Computed values

According to DFT-HSE06, a neutral N vacancy in Hf6NO (R-3) (32-atom cell) has a density of states within about 0.4 eV of the Fermi level of 0.320 states/eV per atom.
According to DFT-r2SCAN, the (010) face of Ca2VO4 (calcium vanadium oxide) (Pbam, No. 55) (13.7 Å slab) has a surface energy of 1.45 J/m2.
At the DFT-HSE06 level, Ba5Au2O8 (barium gold oxide) (I4/mmm, No. 139) shows a theoretical band gap of 2.85 eV.
According to DFT-r2SCAN, neutral lithium at an interstitial site in In2GaBP4 (Pm, No. 6) (32-atom host supercell) has a largest shift of a host atom of 0.859 Å.